Calculated properties

thermal ALD of Ir on Ir(100) from Ir(CH2CHCH2)(CO)3, then N2H4, doses: 10 Pa for 2 s then 100 Pa for 10 s, with 5 s purges | a mean-field microkinetic model on rev-vdW-DF2 (worse than guessing on published processes) (remark: this model missed its lab check; the precursor already loosens a ligand as it lands; the model has no sink for the precursor's carbon, so any that stays limits growth; by-products leave only because the model's crowding weakens their binding; unlimited, CVD-like growth from an endless supply of gas, with solid C favoured) | net number of Ir atoms deposited per unit area per cycle at 300 °C 3.4 atoms/nm² | net number of Ir atoms deposited per unit area per cycle at 400 °C 76 atoms/nm²